compound  space group  case  theory  remark  result
a-InGaZnO (In:Ga:Zn = 2:1:1)  -  O atom (bonded to 3 In and 1 Zn; 2.67 Å from the defect) at interstitial H (charge +1; as a hydroxyl; nearest metals Ga at 2.3 Å, In at 2.6 Å, In at 2.8 Å, Ga at 3.1 Å and In at 3.2 Å)  r²SCAN  not checked against measurements; a learned potential made the glass; includes a lasting rearrangement of the glass; without the cell's charged background, about 0.2 eV higher per unit of positive charge; with the core hole its sign may differ  O 1s binding energy shift in the initial-state approximation, relative to the O mean in the pristine film -0.32 eV; O 1s binding energy shift in the initial-state approximation, relative to the same atom without the defect -0.02 eV
V_O+H near the interface of the Al-doped HfO2/SiO2 stack on Si(001)  -  0.5 Å into the amorphous SiO2 from interface 2, the first interface of SiO2 with HfO2  r²SCAN  one site in one model; includes a wider rearrangement of the stack; not checked against measurements  E_b (>0 bound) vs. interstitial H at 2.4 Å in a-SiO2, E_F = E_VBM(Si) 0.30 eV; H passivation (binding) energy vs. interstitial H at 2.4 Å depth in amorphous SiO2, E_F − E_V = E_g/2 in Si, positive if bound -0.45 eV
(111) face of bare rhodium  -  ordered monolayer of the amine C6H7N (R-NH2 → RNH2*, R = phenyl), 2-molecule cell, 4.02 molecules/nm²  optB88-vdW on rev-vdW-DF2 geometries  not checked against measurements; noisy by about 0.05 eV  work function of the unfunctionalized surface 5.45 eV
reaction Cu(iPr-amd)* → Cu(CH3CH(CH2)NC(CH3)NCH(CH3)CH3)* + H* on Al-terminated θ-CuAl2(001) precovered with 2.7 CH3CH(CH2)CH3 per nm²  -  1.83 nm² cell, iPr-amd: N,N'-diisopropylacetamidinate  harmonic transition-state theory on r²SCAN+rVV10//rev-vdW-DF2  the same calculation in rev-vdW-DF2 missed its lab check on clean surfaces' barriers; the surface itself rearranges; the layer rearranges into a lower form than its reference; counts from the reactant's rearranged layer; the search may have missed a lower arrangement of the layer; may be too fast, as any rise to the separated fragments isn't counted  log10 of the forward rate constant in s⁻¹ at 200 °C -4.9; log10 of the forward rate constant in s⁻¹ at 300 °C -1.9; log10 of the forward rate constant in s⁻¹ at 400 °C 0.3
tetragonal NbP  I4_1md, tetragonal  freestanding 0.66 nm thick membrane with (112) surface orientation, made, 6-atomic-layer slab with inequivalent surfaces, ordered F overlayer adsorbed on the Nb-terminated top at a coverage of 3.4 atoms nm⁻², current in the [1-10] direction at 300 K  PBEsol + non-self-consistent spin-orbit coupling on rescaled r²SCAN geometries  not checked against measurements; functionals differ widely on its moments  ballistic conductance normalised to width 2.86 G₀/nm; specific ballistic conductance G_b/A 0.340 ×10¹⁵ S/m²; ballistic conductance per unit area relative to bulk 5.27; fraction of bulk conductivity at the same constant scattering time 2.06; ballistic conductance ratio G/G_clean (same crystallographic direction) 0.625
bare θ-TaN(0001), ending in Ta  -  O atom (in C2H3O; bonded to C, and to 3 Ta of the surface) of reacted acetic acid (split into C2H3O (on Ta), O (on Ta) and H (on Ta)), at a coverage of 1.12/nm²  r²SCAN+rVV10  the surface is metastable, as it has a lower form; other products may be lower  r(O-C) 1.44 Å; minimum O–Ta bond distance to the substrate 2.20 Å; d_max(O–Ta_surf) 2.25 Å; vertical distance above the highest heavy atom of the adsorbate-free surface 1.4 Å
4H-CSi  -  Ti_Si-Si_C complex, 4H polytype, charge +3, spin 1/2, on the quasi-cubic site of C and the quasi-cubic site of Si, about Cs symmetry, nucleus: Si with 4 C at 1.85 to 1.92 Å, 2.81 Å from the atom with the most spin, mean of 2 alike  HSE06  the ground state is unsure; the isotropic part lacks core polarization  weakest principal silicon-29 hyperfine coupling -10.0 MHz; intermediate-magnitude principal value of the ²⁹Si hyperfine tensor -10.1 MHz; ²⁹Si principal hyperfine coupling constant of largest magnitude -11.1 MHz
amorphous TiO2 network  -  reaction Ti-O + HCl → Ti-Cl + H-O of one molecule with one Ti-O bond, bond selected as typical, Ti–O distance 2.03 Å, first shell of 6 O for the attacked Ti and 3 Ti for the leaving O, Ti–O–Ti angles involving the bond 107°, 118°  r²SCAN+rVV10  a learned potential made the glass  calculated E_g(Γ) before the molecule arrives 3.00 eV
bare wurtzite ZnO(10-10)  -  reaction H2 → H* + H* (dissociative adsorption), cell area 1.34 nm²  rev-vdW-DF2//r²SCAN+rVV10  not checked against measurements; a product with both H on O may be much lower  energy change on forming the product from the separated reactants -0.35 eV
gaseous B(NCO)3  -  name: tris(isocyanato)borane  binary-encounter-Bethe (BEB) theory on G0W0 levels//ωB97X-D3(BJ)  not checked against measurements  total electron ionization cross section at 12 eV 0.0453 Å²; total electron ionization cross section at 15 eV 0.995 Å²; total electron ionization cross section at 20 eV 3.38 Å²; total electron ionization cross section at 30 eV 8.03 Å²; total electron ionization cross section at 50 eV 12.8 Å²; total electron ionization cross section at 70 eV 14.4 Å²
monoclinic HfO2  P2_1/c, monoclinic  Y_Hf-F_O complex, lowest-energy configuration for each charge state  r²SCAN  the supercell may bias an open shell's anisotropy; not checked against measurements  ∂E^f/∂ε_biax, (001) plane, tensile ε > 0, q = -1, E_F = VBM -149 meV/%; formation energy change per unit tensile strain under [100] uniaxial stress, q = -1, E_F at the valence band maximum -109 meV/%
α-Al2O3(0001), hydroxylated, 15.3 bridging OH groups/nm²  -  reaction O-H* + Co(iPr-amd)2 → O-Co(iPr-amd)* + HiPr-amd (first ligand exchange; iPr-amd = N,N'-diisopropylacetamidinato), 1.37 nm² supercell  RPBE//r²SCAN+rVV10  not checked against measurements; a bond of the adsorbed molecule has already changed  adsorption energy before reaction (negative if bound) 1.94 eV
bare Au(111)  -  ordered monolayer of the carboxylic acid C13H23F3O2 (R-COOH → RCOO* + ½ H2, R = 12,12,12-trifluorododecyl), 3.43 molecules per nm², 1 per cell  BEEF-vdW on rev-vdW-DF2 geometries  not checked against measurements; without the herringbone reconstruction  per-molecule reaction energy ΔE_r (from the uncoated surface and gaseous reactant, ΔE_r < 0 favorable) -0.36 eV; work function of the unfunctionalized surface 5.35 eV
amorphous ZrO2  -  one triplet O2 molecule, at one cell's bottleneck, in a ring of 4 Zr and 4 O atoms, centred 1.69 Å from the nearest atom of the undisturbed glass, closest contact O to O 2.18 Å  r²SCAN+rVV10  not checked against measurements; a learned potential made the glass; bonds of the glass change; the search can miss sites where the gas takes an electron or reacts; for the intact gas, which may also react with the glass; the gas is partly an ion, which semilocal DFT favours; some of the gas's spin passes to the glass; a lower path may be missing  E_TS − E_gas for permeation (TS: highest point of the easiest path through the glass, gas: free-gas reference state) 3.99 eV; E_a for diffusion (highest transition state on the easiest route through the glass vs. the most stable site) 3.22 eV; ΔZPE (permeation barrier) 0.06 eV
aqueous Si–N cleavage in a silicon nitride cluster model (ring SiF2NH(SiH2NH), site SiF2-NH, etchant HF)  -  microsolvated by 3 extra waters, 1 mol/L etchant, associative route  DLPNO-CCSD(T)/CBS//B3LYP-D4 plus ωB97M-V/SMD solvation  this method missed its lab check; ωB97M-V's Si-N barriers are far below those from measured etch rates  activation free energy at 25 °C (largest rise from the reactants or any earlier minimum) 39.5 kJ/mol; log10 of the pseudo-first-order Eyring rate constant per bond in s⁻¹ at 25 °C and 1 mol/L etchant 5.9
reaction 2 Ni(PF3)4(g) + 3 Al(C2H5)3(g) → Ni2Al3(s) + 8 PF3(g) + 9 C2H4(g) + 9/2 H2(g)  -  -  rev-vdW-DF2  this method missed its lab check, putting depositions too far uphill  ZPE-uncorrected reaction energy (electronic energies only) 8.66 eV; Gibbs free energy of reaction at 200 °C and 1 bar partial pressure of each gas -4.01 eV; Gibbs free energy of reaction at 300 °C and 1 bar partial pressure of each gas -6.28 eV; Gibbs free energy of reaction at 400 °C and 1 bar partial pressure of each gas -8.52 eV